DFT results

With PBEsol+D3(BJ), we obtain for V_As⁰ (3-fold site) in AlB₃P₂As₂ (P3m1) (vs. pure elements, 32 atoms/cell) (remark: doubtful: it includes the strain energy of another functional's geometry) a formation energy of 2.59 eV. With PBEsol, we obtain for V_Zn⁰ (2-fold site) in ZnSnSiO₅ (Amm2) (vs. pure elements, 48 atoms/cell) a formation energy of 4.28 eV.